{"formula": "KHI2", "sg": "R-3m, rhombohedral", "xc": "WC", "electron effective mass [mₑ]": 0.49}
{"formula": "titanium orthosilicate (TiSiO4)", "sg": "Pmc21, orthorhombic", "xc": "PBEsol", "electron effective mass [mₑ]": 1.70}
{"formula": "Ga5P4Sb", "sg": "I-4m2, tetragonal", "xc": "r2SCAN", "electron effective mass [mₑ]": 0.20}
{"formula": "AuCuInGaTeSe3", "sg": "P1, triclinic", "xc": "r2SCAN", "remark": "doubtful: the gap is so narrow that the bands may be inverted", "electron effective mass [mₑ]": 0.05}
{"formula": "CaLaSbTe", "sg": "R3m, rhombohedral", "xc": "PBEsol", "remark": "doubtful: the gap is so narrow that the bands may be inverted", "electron effective mass [mₑ]": 0.26}
{"formula": "Ba2SiGeSe6", "sg": "C2, monoclinic", "xc": "WC", "electron effective mass [mₑ]": 0.36}
{"formula": "Zn4SeTe3", "sg": "R3m", "xc": "rSCAN", "electron effective mass [mₑ]": 0.13}
{"formula": "Rb4AuICl2", "sg": "P2/m, monoclinic", "xc": "WC", "remark": "doubtful", "electron effective mass [mₑ]": 0.73}
{"formula": "AgAlGeO4", "sg": "I-4", "xc": "mTASK", "electron effective mass [mₑ]": 0.45}
{"formula": "GaAl2As2P", "sg": "I-4m2, tetragonal", "xc": "HLE17", "electron effective mass [mₑ]": 0.15}
{"formula": "TeSeO4", "sg": "Pmc21", "xc": "HSE06+D3(BJ)", "electron effective mass [mₑ]": 0.86}
{"formula": "Ba3OSe2", "sg": "P-3m1", "xc": "PBEsol", "electron effective mass [mₑ]": 0.43}
{"formula": "Ba2Ca4HfO8", "sg": "I4/mmm, tetragonal", "xc": "r2SCAN", "electron effective mass [mₑ]": 0.62}
{"formula": "Sn2PbGe3Te6", "sg": "P1, triclinic", "xc": "PBEsol", "remark": "doubtful: the gap is so narrow that the bands may be inverted", "electron effective mass [mₑ]": 0.14}
{"formula": "SrPb3Se4", "sg": "Cmmm, orthorhombic", "xc": "r2SCAN", "remark": "doubtful", "electron effective mass [mₑ]": 0.17}
{"formula": "HfSnPtSe6", "sg": "P312, trigonal", "xc": "vdW-DF-cx", "electron effective mass [mₑ]": 0.60}